| Formula | System | Functional | Remark | log10 of the net rate per site in s⁻¹ at 150 °C, ignoring competing reactions | log10 of the net rate per site in s⁻¹ at 250 °C, ignoring competing reactions | log10 of the net rate per site in s⁻¹ at 350 °C, ignoring competing reactions |
|---|---|---|---|---|---|---|
| amorphous SiO2 with 4.1 OH per 100 Å² of surface | reaction O-H* + Ru(dmpd)2 → O-Ru(dmpd)* + Hdmpd (Ru(dmpd)2 = bis(2,4-dimethylpentadienyl)ruthenium) at a full inhibitor layer of bis(dimethylamino)dimethylsilane (bound by SiMe2(NMe2)2 + H* → SiC4H12N* + C2H7N; 2.1 per nm²), less one molecule per cell,, at a gas pressure of 10 Pa, in a 1.45 nm² simulation cell | transition-state theory on ωB97M-V//r²SCAN+rVV10 | not checked against measurements; one patch of a glass that a learned potential made; the reference layer relaxed to a lower form; the slab has a lower form; with estimated vibrations | -7.4 | -6.2 | -5.4 |